First-principles data

DD-RSH-CAM + a hydrogenic model with r²SCAN's band mass run on triclinic ordered GeSe0.75S0.25 in #2, sodium replacing germanium, an ordered alloy, on the 2i site with 1 S + 2 Se neighbours at a mean 2.53 Å (remark: this method missed its lab check) finished: transition level above valence band (0/-1) = 0.04 eV, transition level below conduction band (0/-1) = 1.37 eV
DD-RSH-CAM run on cubic ordered Ga0.875Al0.125As in #216, germanium replacing aluminum, an ordered alloy (remark: spin-orbit coupling matters here, and is left out; a less sure level; this method missed its lab check) finished: transition level above valence band (+1/0) = 1.69 eV, transition level below conduction band (+1/0) = 0.02 eV